First-principles data

1. orthorhombic EuHg5 (Cmmm, #65): r²SCAN average Eu Bader charge 1.36 e, average Hg Bader charge -0.27 e
2. trigonal Ce2ONCl (P3m1, #156): r²SCAN average Ce Bader charge 1.93 e, average O Bader charge -1.35 e, average N Bader charge -1.68 e, average Cl Bader charge -0.83 e